Calculated properties

The band of the Si-O stretch of OH bonded to Si (mixed with the bend of OH bonded to Si; motion of the slab's own bonds; 6 modes per cell) at the reacting site before the step O-H* + HfCp2Me2 → O-Hf(C5H5)2Me* + CH4 on α-cristobalite SiO2(101) with 4.9 single silanols per nm² (1.6 nm² cell) was studied in r²SCAN+rVV10 (remark: not checked against measurements), where its absolute IR intensity A per cell (E-field perpendicular to the surface) equals 470 km/mol.